Simulation summary

O_2Ge≡Si• near the interface of SiO2 on Ge(001) (1.1 Å into the amorphous SiO2 from interface 2, total charge 0, reaction: Si• + NH3 → Si-NH2 + H) was studied in HISS (remark: one path at one site in one model; the bonds that change differ from those named; the released atom ends up bonded, not free; an end point may not be fully relaxed; more than one step, with one saddle converged; not checked against measurements), where its energy of the transition state with respect to the neutral dangling bond plus free NH3 equals 0.39 eV. Within RPBE, a Ge dangling bond (backed by three Ge) near the interface of GeO2 on Ge(001) (1.5 Å into the Ge from interface 2, total charge 0, reaction: Ge• + NH3 → Ge-NH2 + H) (remark: one path at one site in one model; the bonds that change differ from those named; the released atom ends up bonded, not free; an end point may not be fully relaxed; may include a change elsewhere in the stack; not checked against measurements) is found to have an energy of the transition state with respect to the neutral dangling bond plus free NH3 of 2.21 eV and an EFS − E(DB⁰) − E(NH3, gas) of 1.31 eV.